First-principles data

Crystal & Space group & Method & Result \\
\hline
monoclinic V$_{3}$SnO$_{9}$ & No. 9 & r²SCAN+U & bulk elastic modulus 40 GPa \\
rhombohedral AlLiK$_{2}$H$_{6}$ & No. 166 & HSE & calculated smallest direct gap 4.05 eV; calculated band gap with SOC 3.70 eV \\